Calculated properties

| crystal | space group | method | result |
|---|---|---|---|
| trigonal Ca2Au6Ge | P-3m1, No. 164 | r2SCAN | n(Au 5d) per atom summed over filled states 9.8; band center ε_5d − E_F of occupied Au states -4.57 eV; n(Ge 4s) per atom summed over filled states 1.7; band center ε_4s − E_F of occupied Ge states -8.84 eV; n(Ge 4p) per atom summed over filled states 3.3; band center ε_4p − E_F of occupied Ge states -3.73 eV |
| triclinic BaAu6Al2Sn2 | P-1, No. 2 | r2SCAN | n(Sn 5s) per atom summed over filled states 1.7; band center ε_5s − E_F of occupied Sn states -7.05 eV; n(Sn 5p) per atom summed over filled states 2.8; band center ε_5p − E_F of occupied Sn states -3.09 eV |
| monoclinic Cs2AcBiS4 | P2/m, No. 10 | r2SCAN+rVV10 | n(Cs 5p) per atom summed over filled states 5.9; barycentre of the filled part of the Cs 5p band referenced to the valence band edge E_v -7.94 eV; n(Bi 6s) per atom summed over filled states 2.0; barycentre of the filled part of the Bi 6s band referenced to the valence band edge E_v -9.44 eV; n(Bi 6p) per atom summed over filled states 2.1; n(Ac 6d) per atom summed over filled states 1.8 |
| trigonal Mg2Ga2Se4S | P-3m1, No. 164 | r2SCAN+rVV10 | n(Ga 4s) per atom summed over filled states 1.0; barycentre of the filled part of the Ga 4s band referenced to the valence band edge E_v -7.60 eV; n(Ga 4p) per atom summed over filled states 1.7; n(Se 4p) per atom summed over filled states 4.7; barycentre of the filled part of the Se 4p band referenced to the valence band edge E_v -2.66 eV; n(S 3p) per atom summed over filled states 5.4 |
| full-Heusler Co2CrGe | - | r2SCAN | n(Ge 4p) per atom summed over filled states 3.2; band center ε_4p − E_F of occupied Ge states -4.63 eV |
| monoclinic CaFeF5 | P21/c, No. 14 | r2SCAN+U | n(Fe 3d) per atom summed over filled states 5.5; barycentre of the filled part of the Fe 3d band referenced to the valence band edge E_v -5.11 eV; n(F 2p) per atom summed over filled states 5.7; barycentre of the filled part of the F 2p band referenced to the valence band edge E_v -2.17 eV |
| tetragonal ThPSe | P4/nmm, No. 129 | r2SCAN | n(Th 6d) per atom summed over filled states 2.5; n(Th 5f) per atom summed over filled states 0.6; band center ε_5f − E_F of occupied Th states -2.65 eV; n(P 3p) per atom summed over filled states 3.4; band center ε_3p − E_F of occupied P states -3.22 eV; n(Se 4p) per atom summed over filled states 4.5 |
| cubic MnSc2Se4 | Fd-3m, No. 227 | r2SCAN | n(Mn 3d) per atom summed over filled states 5.3; barycentre of the filled part of the Mn 3d band referenced to the valence band edge E_v -2.85 eV; n(Sc 3d) per atom summed over filled states 1.6; n(Se 4p) per atom summed over filled states 4.9; barycentre of the filled part of the Se 4p band referenced to the valence band edge E_v -2.33 eV |
| C4H16N2O10 | P-1 | r2SCAN+rVV10 | n(N 2p) per atom summed over filled states 3.8; barycentre of the filled part of the N 2p band referenced to the valence band edge E_v -7.41 eV |
| orthorhombic ScHfNi2Al4 | Amm2, No. 38 | r2SCAN | n(Al 3p) per atom summed over filled states 2.4; band center ε_3p − E_F of occupied Al states -3.34 eV |
| cubic MnAuSb | F-43m, No. 216 | r2SCAN | n(Sb 5p) per atom summed over filled states 3.8; band center ε_5p − E_F of occupied Sb states -3.38 eV |
| Ba2NiPtO6 | Fm-3m | r2SCAN+U | n(Ba 5p) per atom summed over filled states 5.9; band center ε_5p − E_F of occupied Ba states -10.68 eV; n(Ni 3d) per atom summed over filled states 8.1; band center ε_3d − E_F of occupied Ni states -3.73 eV; n(Pt 5d) per atom summed over filled states 7.2; band center ε_5d − E_F of occupied Pt states -5.33 eV |
| C22H16N2O | P1 | r2SCAN+rVV10 | n(C 2p) per atom summed over filled states 2.8; barycentre of the filled part of the C 2p band referenced to the valence band edge E_v -5.16 eV; n(H 1s) per atom summed over filled states 0.7; barycentre of the filled part of the H 1s band referenced to the valence band edge E_v -6.13 eV; n(O 2p) per atom summed over filled states 4.6; barycentre of the filled part of the O 2p band referenced to the valence band edge E_v -3.70 eV |
| BaNiCuZn | R3m | r2SCAN | n(Ba 5p) per atom summed over filled states 6.0; band center ε_5p − E_F of occupied Ba states -13.99 eV; n(Ni 3d) per atom summed over filled states 9.1; band center ε_3d − E_F of occupied Ni states -1.44 eV; n(Cu 3d) per atom summed over filled states 9.8; band center ε_3d − E_F of occupied Cu states -3.14 eV |
| triclinic Cs4ZnGe2O7 | P-1, No. 2 | r2SCAN | n(Cs 5p) per atom summed over filled states 5.9; barycentre of the filled part of the Cs 5p band referenced to the valence band edge E_v -7.38 eV; n(Zn 3d) per atom summed over filled states 9.9; barycentre of the filled part of the Zn 3d band referenced to the valence band edge E_v -5.15 eV; n(Ge 4s) per atom summed over filled states 0.5; barycentre of the filled part of the Ge 4s band referenced to the valence band edge E_v -6.72 eV |
| Sc3MnC4 | Immm | r2SCAN | n(Sc 3d) per atom summed over filled states 1.8; band center ε_3d − E_F of occupied Sc states -2.85 eV; n(Mn 3d) per atom summed over filled states 5.6; band center ε_3d − E_F of occupied Mn states -2.63 eV; n(C 2p) per atom summed over filled states 3.4; band center ε_2p − E_F of occupied C states -4.25 eV |
| Ti4CN3 | Pm-3m | r2SCAN | n(Ti 3d) per atom summed over filled states 2.5; band center ε_3d − E_F of occupied Ti states -4.04 eV; n(C 2p) per atom summed over filled states 3.4; band center ε_2p − E_F of occupied C states -3.97 eV; n(N 2p) per atom summed over filled states 4.2; band center ε_2p − E_F of occupied N states -5.38 eV |
| monoclinic La4SiTe2S | P2/m, No. 10 | r2SCAN+rVV10 | n(La 5d) per atom summed over filled states 2.1; band center ε_5d − E_F of occupied La states -2.75 eV; n(La 4f) per atom summed over filled states 0.2; band center ε_4f − E_F of occupied La states -2.10 eV; n(Si 3p) per atom summed over filled states 3.0; band center ε_3p − E_F of occupied Si states -1.47 eV |
| hexagonal Nb4AuGeC2 | P-6m2, No. 187 | r2SCAN | n(Ge 4p) per atom summed over filled states 2.7; band center ε_4p − E_F of occupied Ge states -3.30 eV; n(C 2p) per atom summed over filled states 3.2; band center ε_2p − E_F of occupied C states -4.66 eV |
| orthorhombic CaGa6Al2 | Immm, No. 71 | r2SCAN | n(Ga 4s) per atom summed over filled states 1.1; band center ε_4s − E_F of occupied Ga states -6.55 eV; n(Ga 4p) per atom summed over filled states 2.3; band center ε_4p − E_F of occupied Ga states -3.60 eV; n(Al 3p) per atom summed over filled states 1.8; band center ε_3p − E_F of occupied Al states -4.99 eV |
| tetragonal Sc3RhGa2 | P4/mmm, No. 123 | r2SCAN | n(Sc 3d) per atom summed over filled states 1.9; band center ε_3d − E_F of occupied Sc states -2.16 eV; n(Rh 4d) per atom summed over filled states 8.4; band center ε_4d − E_F of occupied Rh states -2.89 eV; n(Ga 4s) per atom summed over filled states 1.2; band center ε_4s − E_F of occupied Ga states -6.70 eV |
| K2Zr3OF12 | R-3m | r2SCAN | n(F 2p) per atom summed over filled states 5.6; barycentre of the filled part of the F 2p band referenced to the valence band edge E_v -1.96 eV |
| Sc3RuGe3 | C2/m | r2SCAN | n(Sc 3d) per atom summed over filled states 1.8; band center ε_3d − E_F of occupied Sc states -1.78 eV; n(Ru 4d) per atom summed over filled states 7.5; band center ε_4d − E_F of occupied Ru states -2.43 eV; n(Ge 4s) per atom summed over filled states 1.4; band center ε_4s − E_F of occupied Ge states -9.01 eV |
| monoclinic Y2BeAlBO7 | P21, No. 4 | r2SCAN | n(Y 4d) per atom summed over filled states 1.1; barycentre of the filled part of the Y 4d band referenced to the valence band edge E_v -2.27 eV; n(Al 3p) per atom summed over filled states 0.7; barycentre of the filled part of the Al 3p band referenced to the valence band edge E_v -3.27 eV; n(B 2p) per atom summed over filled states 1.0; barycentre of the filled part of the B 2p band referenced to the valence band edge E_v -4.67 eV |
| triclinic C26H20N4O18Tb2 | P-1, No. 2 | r2SCAN+rVV10 | n(C 2p) per atom summed over filled states 2.6; barycentre of the filled part of the C 2p band referenced to the valence band edge E_v -5.08 eV; n(O 2p) per atom summed over filled states 4.7; barycentre of the filled part of the O 2p band referenced to the valence band edge E_v -2.83 eV |
| hexagonal LiTlSeO4 | P63, No. 173 | r2SCAN | n(O 2p) per atom summed over filled states 4.9; barycentre of the filled part of the O 2p band referenced to the valence band edge E_v -2.29 eV |
| Ca3AgBi3 | C2/m | r2SCAN+rVV10 | n(Ag 4d) per atom summed over filled states 9.9; band center ε_4d − E_F of occupied Ag states -5.18 eV; n(Bi 6s) per atom summed over filled states 1.8; band center ε_6s − E_F of occupied Bi states -11.00 eV; n(Bi 6p) per atom summed over filled states 4.4; band center ε_6p − E_F of occupied Bi states -2.38 eV |
| monoclinic Cu3Mn(PO4)4 | Pm, No. 6 | r2SCAN+U | n(Cu 3d) per atom summed over filled states 9.0; barycentre of the filled part of the Cu 3d band referenced to the valence band edge E_v -4.20 eV; n(Mn 3d) per atom summed over filled states 4.8; barycentre of the filled part of the Mn 3d band referenced to the valence band edge E_v -4.29 eV; n(P 3p) per atom summed over filled states 1.0; barycentre of the filled part of the P 3p band referenced to the valence band edge E_v -5.31 eV |
| cubic ZrTaZn4 | F-43m, No. 216 | r2SCAN | n(Zr 4d) per atom summed over filled states 3.6; band center ε_4d − E_F of occupied Zr states -1.77 eV; n(Ta 5d) per atom summed over filled states 4.5; band center ε_5d − E_F of occupied Ta states -1.54 eV; n(Zn 3d) per atom summed over filled states 9.9; band center ε_3d − E_F of occupied Zn states -7.44 eV |
| orthorhombic RhPt3In2 | Pmc21, No. 26 | r2SCAN | n(Rh 4d) per atom summed over filled states 8.4; band center ε_4d − E_F of occupied Rh states -2.05 eV; n(Pt 5d) per atom summed over filled states 9.0; band center ε_5d − E_F of occupied Pt states -3.24 eV; n(In 5s) per atom summed over filled states 1.1; band center ε_5s − E_F of occupied In states -6.80 eV |
| rhombohedral Sr3La3ScTe8 | R-3m, No. 166 | r2SCAN+rVV10 | n(La 5d) per atom summed over filled states 2.0; n(La 4f) per atom summed over filled states 0.2; band center ε_4f − E_F of occupied La states -2.80 eV; n(Sc 3d) per atom summed over filled states 1.7; band center ε_3d − E_F of occupied Sc states -3.11 eV; n(Te 5s) per atom summed over filled states 1.7 |
| monoclinic Sc4Fe2In5 | P2/m, No. 10 | r2SCAN | n(Sc 3d) per atom summed over filled states 1.9; band center ε_3d − E_F of occupied Sc states -1.57 eV; n(Fe 3d) per atom summed over filled states 6.8; band center ε_3d − E_F of occupied Fe states -2.08 eV; n(In 5s) per atom summed over filled states 1.2; band center ε_5s − E_F of occupied In states -5.62 eV |